DFT results

| formula | symmetry | method | remark | formation energy [eV/atom] |
|---|---|---|---|---|
| hexagonal In₂La | P6₃/mmc | DFT-PBEsol | - | -0.55 |
| trigonal VTi₂CN₂ | P3m1 | DFT (LDA) | doubtful: it includes the strain energy of another functional's geometry | -1.55 |
| trigonal Al₃CuCo | P3m1 | revPBE | doubtful: it includes the strain energy of another functional's geometry | -0.36 |
| antiperovskite Na₃OI | - | DFT-PBEsol | - | -1.34 |
| hexagonal AuScGe | P6₃mc | DFT-PBE | - | -0.74 |
| TiCoCu2 | P4mm | DFT-PBEsol | - | -0.12 |
| trigonal InCu₂Au | P3m1 | PET-OMat-S (machine-learned potential) | doubtful: it relaxed to a cell whose proportions differ from the given one's by over 8% | 0.13 |
| KLiTe | P4/nmm | DFT-PBEsol | - | -1.07 |
| trigonal AlScN₂ | P3m1 | PET-OMat-S (machine-learned potential) | - | -1.49 |
| cubic K₃CsCl₄ | Pm3̄m | PET-OMAD-S (machine-learned potential) | - | -1.96 |
| Pd2BC2 | I4/mmm | DFT-PBEsol | - | 0.83 |
| tetragonal AlMoTaTi | P4mm | LDA+SOC | doubtful: it includes the strain energy of another functional's geometry | -0.28 |
| tetragonal HfZrC₂ | P4/mmm | DFT-r2SCAN | - | -1.10 |
| cubic Li₄IBr₃ | Pm3̄m | vdW-DF | doubtful: it includes the strain energy of another functional's geometry | -1.71 |
| Hf3GeO8 | Immm | DFT-PBEsol | - | -3.12 |
| D022-Ga₃Ti | I4/mmm | revPBE | doubtful: it includes the strain energy of another functional's geometry | -0.32 |
| cubic CuLi₃ | Pm3̄m | DFT-PBEsol | - | 0.07 |
| Ta2MoN3 | P-6m2 | DFT (LDA) | - | -1.26 |
| hexagonal ZnBeS₂ | P6₃mc | DFT-PBEsol | - | -0.90 |
| trigonal ZrSi₂N₃ | P3̄m1 | PET-OMat-S (machine-learned potential) | - | -0.58 |
| hexagonal WHfN₂ | P6̄m2 | SevenNet-0 (machine-learned potential) | - | -0.89 |
| A15 Nb3Si | Pm-3n | PET-OMAD-S (machine-learned potential) | - | -0.41 |
| cubic IrMoWTa | F4̄3m | DFT-r2SCAN | doubtful: it includes the strain energy of another functional's geometry | -0.09 |
| TiTaRu2 | P4/mmm | MACE-MPA-0 (machine-learned potential) | - | -0.56 |